{"compound": "Si vacancy near the interface of HfO2/SiO2 on (001)-oriented Si", "system": "3.0 Å into the silicon beneath its SiO2-covered top (001) surface (interface 1), position bonded to 4 Si", "method": "HISS", "remark": "one site in one model; a nearby site is lower; a lower state of another sort isn't counted; not converged with the cell's size; the same calculation in HSE06 missed its lab check", "(+1/0) charge transition level above the Si VBM [eV]": 0.42}